At the Boltzmann equation in r²SCAN+U level, BaCr2Si2O7 (Pnma) (temperature: 600) shows a mean relative phonon linewidth at 600 K (BTE, r2SCAN+U) of 4.41 % and an off-diagonal share of the phonon thermal conductivity at 600 K in an r2SCAN+U BTE calculation of 41.30 %.
At the Boltzmann equation in r²SCAN+U level, La3Ga3Cr2O12 (Ia-3d) (temperature: 600) shows a mean relative phonon linewidth at 600 K (BTE, r2SCAN+U) of 2.64 %.
According to Boltzmann equation in r²SCAN+U, Cr2O3 (chromium sesquioxide) (R-3c) (temperature: 600) has a mean relative phonon linewidth at 600 K (BTE, r2SCAN+U) of 1.08 % and an off-diagonal share of the phonon thermal conductivity at 600 K in an r2SCAN+U BTE calculation of 1.49 %.